{"formula": "Al2WO6", "sg": "P-31m", "xc": "r2SCAN meta-GGA", "volume [Å³ per atom]": 9.3}
{"formula": "orthorhombic dimanganese nitride", "sg": "Pbcn, no. 60", "case": "magnetic ordering: ferromagnetic", "xc": "optPBE-vdW", "volume [Å³ per atom]": 9.8}
{"formula": "orthorhombic ordered Co2Si0.5Ge0.5", "sg": "Pmc2_1, no. 26", "case": "in the Ru4SiGe lattice", "xc": "MACE-MPA-0 (machine-learned potential)", "bulk modulus [GPa]": 56}
{"formula": "monoclinic Fe3Au8", "sg": "C2/m, no. 12", "case": "magnetic moments reversed on every other (010) plane", "xc": "r2SCAN meta-GGA", "density of states within about 0.4 eV of the Fermi level [states/eV per atom]": 0.550, "largest spin moment on one atom [μB]": 3.395, "energy relative to the ferromagnetic start [meV per Fe atom]": 56.74}